Simulation summary

Formula & Space group & Theory & Result \\
\hline
MgLi$_{2}$SiS$_{4}$ & Pnma, No. 62 & LDA & reflectance at 58.4 nm by TDDFT 5.9 %; reflectance at 30.4 nm by TDDFT 0.13 %; depth of absorption at 58.4 nm by TDDFT 25.9 nm; depth of absorption at 30.4 nm by TDDFT 480.4 nm \\
Ni4Be3Si3 & Pm & PBEsol & density 5.32 g/cm³; states at Fermi level 0.24 per eV per atom \\
CdCsP & P6$_{3}$/mmc, No. 194 & HSE06 & energy of formation -0.38 eV/atom \\
AlPt$_{2}$Ca$_{2}$ & C2/c, No. 15 & r2SCAN & width of the hyperbolic range of photon energy 0.00 eV; chroma C* 4; lightness L* 79; redness a* -2; yellowness b* 4; least plasma energy over polarisations 1.83 eV \\